Calculated properties

* AuW$_3$ in No. 223, uniaxial [111] strain of +0.8%: HISS computed band gap 0.0 eV